## SrLiSi [P6₃/mmc, hexagonal]
PET-OMat-S (machine-learned potential) results
energy of formation: -0.22 eV/atom